First-principles data

A substitutional antimony impurity at the silicon site (SbSi) in alpha-quartz silicon(IV) oxide (charge 0, spin 1/2, about C1 symmetry, nucleus: O with 1 Si at 1.63 Å and 1 Sb at 1.99 Å, 1.99 Å from the atom with the most spin) was studied in HSE06, where its isotropic ¹⁷O hyperfine constant A_iso equals -91.6 MHz, its ¹⁷O dipolar hyperfine coupling T (A∥ = a_iso + 2T) equals -43.1 MHz, its atomic spin population (Voronoi partitioning) equals 0.244 electrons, its atomic s spin population ρs (PAW sphere) equals 0.012 electrons and its p-orbital spin population in the atom's PAW sphere equals 0.211 electrons. Within HSE06, the oxygen–oxygen complex (O(i)–O(i)) in alpha-aluminum(III) oxide (charge +2, spin 1, about C1 symmetry, nucleus: O with 3 Al at 1.86 to 2.16 Å and 1 O at 2.07 Å, with the most spin) is found to have an isotropic ¹⁷O hyperfine constant A_iso of -26.8 MHz, a ¹⁷O dipolar hyperfine coupling T (A∥ = a_iso + 2T) of -53.6 MHz, a quadrupolar coupling constant χ of oxygen-17 of -10.4 MHz, an EFG asymmetry parameter η of 0.37, an atomic spin population (Voronoi partitioning) of 0.671 electrons and an atomic s spin population ρs (PAW sphere) of 0.011 electrons. The silicon–oxygen complex (Si(Hf)–O(i)) in monoclinic hafnium(IV) oxide (space group P21/c) (charge +1, spin 1/2, about C1 symmetry, nucleus: O with 4 Hf at 2.12 to 2.24 Å, 3.58 Å from the atom with the most spin) was studied in DD-PBE0 on HSE06 geometries, where its isotropic ¹⁷O hyperfine constant A_iso equals -4.70 MHz, its ¹⁷O dipolar hyperfine coupling T (A∥ = a_iso + 2T) equals -3.28 MHz, its quadrupolar coupling constant χ of oxygen-17 equals -0.74 MHz and its atomic spin population (Voronoi partitioning) equals 0.018 electrons. Within PBEsol on HSE06 geometries, an oxygen vacancy (VO) in monoclinic zirconium(IV) oxide (charge -1, spin 1/2, on the O site with 4 Zr at a mean 2.21 Å, about C1 symmetry, nucleus: O with 3 Zr at 2.05 to 2.14 Å, 5.2 Å from the atom with the most spin) is found to have an isotropic ¹⁷O hyperfine constant A_iso of -4.15 MHz, a ¹⁷O dipolar hyperfine coupling T (A∥ = a_iso + 2T) of -0.52 MHz, a quadrupolar coupling constant χ of oxygen-17 of -0.69 MHz and an atomic spin population (Voronoi partitioning) of 0.005 electrons. Within PBEsol on HSE06 geometries, a substitutional phosphorus impurity at the oxygen site (PO) in monoclinic indium gallium zinc oxide (InGaZnO4) (space group P2/m) (Ga and Zn ordered in rows, charge 0, spin 1/2, on the O site with 2 Ga and 2 Zn at a mean 2.03 Å, about Cs symmetry, nucleus: O with 1 Zn at 1.97 Å and 3 In at 2.15 to 2.17 Å, 3.03 Å from the atom with the most spin) (remark: this charge is never the stable one) is found to have an isotropic ¹⁷O hyperfine constant A_iso of -27.0 MHz, a ¹⁷O dipolar hyperfine coupling T (A∥ = a_iso + 2T) of -7.49 MHz, a quadrupolar coupling constant χ of oxygen-17 of 0.98 MHz and an atomic spin population (Voronoi partitioning) of 0.052 electrons. Within DD-PBE0 on HSE06 geometries, Mg on Hf's site in HfZrO4 (space group Pc) (polar orthorhombic phase, Hf and Zr in alternate (001) planes, charge -1, spin 1/2, about C1 symmetry, nucleus: O with 1 Mg at 2.11 Å, 1 Hf at 2.26 Å and 1 Zr at 2.28 Å, with the most spin) is found to have an isotropic ¹⁷O hyperfine constant A_iso of -43.1 MHz, a ¹⁷O dipolar hyperfine coupling T (A∥ = a_iso + 2T) of -124 MHz, a quadrupolar coupling constant χ of oxygen-17 of -14.2 MHz and an atomic spin population (Voronoi partitioning) of 0.832 electrons. Within PBEsol on HSE06 geometries, a substitutional manganese impurity at the zinc site (MnZn) in zinc monoxide (ZnO) (charge +2, spin 3/2, about Cs symmetry, nucleus: O with 1 Mn at 1.77 Å and 3 Zn at 2.13 to 2.15 Å, 1.77 Å from the atom with the most spin) is found to have an isotropic ¹⁷O hyperfine constant A_iso of -2.70 MHz, a ¹⁷O dipolar hyperfine coupling T (A∥ = a_iso + 2T) of 5.10 MHz, a quadrupolar coupling constant χ of oxygen-17 of -3.72 MHz and an atomic spin population (Voronoi partitioning) of 0.058 electrons. A vacancy of Mg in MgO (space group Fm-3m) (charge +1, spin 3/2, about C2v symmetry, nucleus: O with 5 Mg at 2.05 to 2.09 Å, 3.03 Å from the atom with the most spin, mean of 2 alike) was studied in r²SCAN on HSE06 geometries (remark: HSE06, which gave the structure, may spread the hole too far; in a test radical the isotropic part was over 25% off the all-electron value), where its isotropic ¹⁷O hyperfine constant A_iso equals -8.46 MHz and its ¹⁷O dipolar hyperfine coupling T (A∥ = a_iso + 2T) equals -8.04 MHz. Within r²SCAN on HSE06 geometries, the fluorine–fluorine complex (F(O)–F(i)) in c-diindium trioxide (charge +1, spin 1/2, about C1 symmetry, nucleus: O with 4 In at 2.21 to 2.26 Å and 1 O at 2.46 Å, 2.46 Å from the atom with the most spin) (remark: in a test radical the isotropic part was over 25% off the all-electron value) is found to have an isotropic ¹⁷O hyperfine constant A_iso of -44.3 MHz and a ¹⁷O dipolar hyperfine coupling T (A∥ = a_iso + 2T) of -53.6 MHz. A substitutional aluminum impurity at the titanium site (AlTi) in anatase titanium(IV) oxide (space group I41/amd) (charge +1, spin 1, about Cs symmetry, nucleus: O with 1 Al at 1.87 Å and 2 Ti at 1.88 to 2.04 Å, 2.65 Å from the atom with the most spin, mean of 2 alike) was studied in HSE06 (remark: a lower, rearranged state exists), where its isotropic ¹⁷O hyperfine constant A_iso equals -5.46 MHz, its ¹⁷O dipolar hyperfine coupling T (A∥ = a_iso + 2T) equals -3.27 MHz, its quadrupolar coupling constant χ of oxygen-17 equals -1.58 MHz, its EFG asymmetry parameter η equals 0.48, its atomic spin population (Voronoi partitioning) equals 0.044 electrons and its atomic s spin population ρs (PAW sphere) equals 0.002 electrons.